Computed values

Crystal  Space group  Theory  Remark  Formation energy referenced to the P4/mbm phases of CsSrCl₃ and CsBaCl₃ [meV atom⁻¹]
tetragonal BaCl₆Cs₂Sr  P4/m, No. 83  r2SCAN meta-GGA  doubtful: the cell and its end members may not have kept one structure  4.698